Al2 Ga1 Ge2 Ru1 Sc3 in Amm2, No. 38 | r2SCAN | Ru–Al nearest-neighbor distance 2.55 Å | Al–Ge nearest-neighbor distance 2.60 Å | Ru–Ga nearest-neighbor distance 2.60 Å | Sc–Ru nearest-neighbor distance 2.76 Å
Ca2 Ga3 Ge1 Ni4 in P-4m2, No. 115 | r2SCAN | Ni–Ga nearest-neighbor distance 2.38 Å | Ni–Ge nearest-neighbor distance 2.40 Å | Ca–Ni nearest-neighbor distance 3.15 Å
Cu6Zn6In in Immm | r2SCAN | distance between nearest copper atoms 2.46 Å | Cu–Zn nearest-neighbor distance 2.48 Å | distance between nearest zinc atoms 2.57 Å | Zn–In nearest-neighbor distance 2.89 Å
Al3 Ni1 Y2 in P63/mmc, No. 194 | r2SCAN | Ni–Al nearest-neighbor distance 2.65 Å | Y–Al nearest-neighbor distance 3.13 Å
Al1 Pd1 Pt2 in Fmmm, No. 69 | r2SCAN | Pt–Al nearest-neighbor distance 2.52 Å | Pd–Al nearest-neighbor distance 2.53 Å
Cu1 Hf1 Rb1 S2 Te1 in Cmcm, No. 63 | r2SCAN+rVV10 | Cu–S nearest-neighbor distance 2.27 Å | Cu–Te nearest-neighbor distance 2.58 Å | Hf–S nearest-neighbor distance 2.58 Å | Rb–S nearest-neighbor distance 3.31 Å
Cu3 F10 Fr2 Ni1 in P-1, No. 2 | r2SCAN+U | Cu–F nearest-neighbor distance 1.85 Å | Ni–F nearest-neighbor distance 1.99 Å | Fr–F nearest-neighbor distance 2.95 Å
Cu1 Ni2 Sr2 in Immm, No. 71 | r2SCAN | distance between nearest nickel atoms 2.40 Å | Ni–Cu nearest-neighbor distance 2.47 Å | Sr–Ni nearest-neighbor distance 3.10 Å
La6 Pt1 Se5 in C2/m, No. 12 | r2SCAN+rVV10 | La–Pt nearest-neighbor distance 2.96 Å | La–Se nearest-neighbor distance 3.04 Å
alpha-Gd2S3 | r2SCAN | Gd–S nearest-neighbor distance 2.75 Å
C-type Ce2O3 | r2SCAN+U | Ce–O nearest-neighbor distance 2.38 Å
La1 Pt4 Sn2 Y1 in P-6m2, No. 187 | r2SCAN | Pt–Sn nearest-neighbor distance 2.75 Å | Y–Pt nearest-neighbor distance 3.01 Å | La–Pt nearest-neighbor distance 3.11 Å
K1 O8 S2 V1 in R-3, No. 148 | r2SCAN+U | S–O nearest-neighbor distance 1.45 Å | V–O nearest-neighbor distance 2.01 Å | K–O nearest-neighbor distance 2.89 Å
Cs1 O4 Pb2 in R3m, No. 160 | r2SCAN | Pb–O nearest-neighbor distance 2.13 Å | Cs–O nearest-neighbor distance 2.77 Å
Ge2 Se1 Sn1 Te2 in Cmc21, No. 36 | r2SCAN+rVV10 | Ge–Se nearest-neighbor distance 2.52 Å | Ge–Te nearest-neighbor distance 2.73 Å | Sn–Se nearest-neighbor distance 2.85 Å
Nb5 Ru1 Ta2 in Pbam, No. 55 | r2SCAN | Ta–Ru nearest-neighbor distance 2.76 Å | distance between nearest niobium atoms 2.81 Å
Ag1 Pt1 Sr1 in P21/c, No. 14 | r2SCAN | distance between nearest platinum atoms 2.62 Å | Pt–Ag nearest-neighbor distance 2.75 Å | Sr–Pt nearest-neighbor distance 3.04 Å
As1 Cu2 O4 in P-1, No. 2 | r2SCAN | As–O nearest-neighbor distance 1.66 Å | Cu–O nearest-neighbor distance 1.84 Å
Co6 Sn5 Y3 in Immm, No. 71 | r2SCAN | distance between nearest cobalt atoms 2.52 Å | Co–Sn nearest-neighbor distance 2.58 Å | Y–Co nearest-neighbor distance 3.01 Å
Ag4 Au7 Pd1 in P-1, No. 2 | r2SCAN | Ag–Au nearest-neighbor distance 2.87 Å | distance between nearest gold atoms 2.87 Å | Pd–Au nearest-neighbor distance 2.87 Å
Ba1 F7 W1 in P21/c, No. 14 | r2SCAN+U | W–F nearest-neighbor distance 1.86 Å | Ba–F nearest-neighbor distance 2.44 Å
Cu1 Hf2 Pd3 in P4mm, No. 99 | r2SCAN | Hf–Pd nearest-neighbor distance 2.73 Å | Pd–Cu nearest-neighbor distance 2.73 Å
Br6 Hf1 Ni1 in P-31c, No. 163 | r2SCAN+U+rVV10 | Ni–Br nearest-neighbor distance 2.57 Å | Hf–Br nearest-neighbor distance 2.61 Å
Al2O3 in R3m | r2SCAN | Al–O nearest-neighbor distance 1.73 Å